Crystal  Space group  Functional  Lattice thermal conductivity along the most conductive direction at 300 K (BTE, r2SCAN) [W/m-K]
WAl6O12  No. 148  DFT-r2SCAN  7.16
Zn2GeO4  R-3  DFT-r2SCAN  7.03